GGA-PBEsol run on AlBP₂ (Pmn2₁, #31), +1.5% uniaxial strain along [100] finished: calculated minimum direct band gap = 0.499 eV
MS2 run on Ge₂LuPd₂ (I4/mmm, #139) (remark: doubtful: it includes the strain energy of another functional's geometry) finished: ΔEf = -0.77 eV per atom
HSE run on NiP₄Pd₃Ru₄ (P4̄3m, #215) finished: bulk elastic modulus = 242 GPa
HSE run on tetragonal hafnium(IV) oxide, -1.2% biaxial strain in the (100) plane finished: calculated bandgap = 6.30 eV [observed: unstrained HfO2 (phase not stated): band gap = 5.5 eV (bulk)]
GGA-PBEsol run on ZrNiSi2 (P4/nmm), on the lattice of TiNiSi2 finished: phonon-induced electrical resistivity parallel to the basal plane at room temperature = 13.91 uOhm cm, phonon contribution to the c-axis resistivity at room temperature = 23.78 uOhm cm, electron-phonon mass enhancement parameter λ = 0.236, electron mean free path at room temperature = 8.730 nm
vdW-DF3-opt2 run on HfSiW (Fmmm, #69) finished: D(E) averaged from about 0.2 eV below to about 0.2 eV above EF = 0.658 states/eV per atom
LDA run on Br₆In₂Zr (P3̄m1, #164) finished: calculated minimum direct band gap = 2.039 eV
LDA run on Ca₂GeSe₄Sn (P2/m, #10), -2.25% biaxial strain in the (001) plane finished: wavenumber of the lowest-lying optical phonon at the Brillouin zone centre (negative if imaginary) = 54.33 cm-1